Simulation summary

We ran transition-state theory on optB88-vdW//r2SCAN+rVV10 on the reaction O-H* + Hf(NMe2)4 → O-Hf(NMe2)3* + HNMe2 (Hf(NMe2)4 = tetrakis(dimethylamido)hafnium) at a full inhibitor layer of hexanethiol (bound by HexSH + OH* → C6H13S* + H2O; 4.2 per nm²) on a-HfO2 with a surface OH coverage of 6.7 per nm² (1.19 nm² periodic slab, gas held at 10 Pa) (remark: not checked against measurements; a higher saddle may lie on the way; from a constrained structure, not a true saddle; one patch of a glass that a learned potential made; the top may be a constrained point on the way into the layer; with estimated vibrations) and found that its log10 of the rate constant of the reaction from the adsorbed state in s⁻¹ (250 °C) is -22.5.
When the reaction [C5H7O2]* + Ru(dmpd)2 → dmpd* + [C5H7O2]Ru(dmpd) (Ru(dmpd)2 = bis(2,4-dimethylpentadienyl)ruthenium) at a full inhibitor layer of acetylacetone (enol) (bound by Hacac + NH2* → C5H7O2* + NH3; 3.4 per nm²), less one molecule per cell, on amorphous Si3N4 with surface densities of 4.3 NH2 and 4.3 NH per nm² (1.16 nm² periodic slab, gas held at 10 Pa) is calculated with transition-state theory on rev-vdW-DF2//r2SCAN+rVV10 (remark: not checked against measurements; from a constrained structure, not a true saddle; its edge-sharing tetrahedra may be unusually reactive; one patch of a glass that a learned potential made; the slab has a lower form; with estimated vibrations), the log10 of the rate constant of the reaction from the adsorbed state in s⁻¹ (250 °C) is -55.5.